Calculated properties

| formula | space group | theory | mean bond length between the Sb site and its 10 nearest neighbours [Å] |
|---|---|---|---|
| In$_{3}$Cu$_{2}$Sb$_{2}$ | C2/m, No. 12 | r2SCAN | 3.218 |